r2SCAN meta-GGA predicts that the 193Ir Mössbauer spectrum of Ba3Ir4Sn4 in I-43m has an iridium quadrupole splitting Δ of -0.31 mm/s, a zz component of the Ir electric-field-gradient tensor in its principal axis system of -2.00 ×10²¹ V/m² and a ηQ(Ir) of 0.00.
r²SCAN + spin-orbit coupling gives monoclinic LaInGeS4 in P21, no. 4 an undoped Seebeck coefficient along the second-best conducting direction at 900 K of -466 uV/K.
G0W0 from r²SCAN, plus r²SCAN's shift by spin-orbit coupling gives FeGa3 in P42/mnm (on the r2SCAN structure) a computed E_gap of 0.65 eV.
r2SCAN meta-GGA gives alpha-sodium vanadium trioxide (T/K = 300) a median mean free path of heat-carrying phonons of 4.2 nm and a median lifetime of heat-carrying phonons of 1.1 ps.
r²SCAN shifted to the HSE06 gap gives rhombohedral Na3Cu3As2 in R-3m, no. 166 an optical absorption edge at 10 μm⁻¹ (direct transitions only) of 1.80 eV and an α_dir(589 nm) of 41 per μm.
HSE06 + spin-orbit coupling gives tetragonal AgCu2SbSe4 in I-42m, no. 121 an intrinsic σ/τ at 300 K of 0.0052 ×10¹⁸ per Ω m s, an intrinsic σ/τ at 600 K of 0.19 ×10¹⁸ per Ω m s and an intrinsic σ/τ at 900 K of 0.78 ×10¹⁸ per Ω m s.
r²SCAN+rVV10 predicts that a Pd(110) contact to ML WSSe (Se side down) has a shift of the vacuum level caused by the 2D overlayer of 0.304 eV.
r²SCAN + spin-orbit coupling gives orthorhombic Li2VI4 in Cmmm, no. 65 a V orbital moment for magnetization along the c axis of 0.019 μ_B.
r2SCAN meta-GGA predicts that monoclinic lutetium orthoniobate in C2/m, no. 12 (T/K = 600) has an a-axis lattice thermal conductivity of 1.6 W/mK, a lattice thermal conductivity κl in the b direction of 4.7 W/mK and a κL along c of 1.8 W/mK.
r2SCAN meta-GGA gives the 189Os Mössbauer spectrum of MgOsF6 in R-3 an Os quadrupole coupling constant of 32.32 mm/s, a zz component of the Os electric-field-gradient tensor in its principal axis system of 45.4 ×10²¹ V/m² and a ηQ(Os) of 0.14.
r2SCAN meta-GGA gives PbB5O7F3 in Cmc21 a 1D u_rms(Pb) at 0 K of 0.035 Å, a 1D u_rms(B) at 0 K of 0.054 Å, a 1D u_rms(O) at 0 K of 0.058 Å and a 1D u_rms(F) at 0 K of 0.068 Å.
r²SCAN + spin-orbit coupling predicts that rhombohedral Ti2Cr3Mn in R-3m, no. 166 has an anisotropy constant K of -0.030 MJ/m³ and an E_MAE of -0.015 meV per magnetic atom.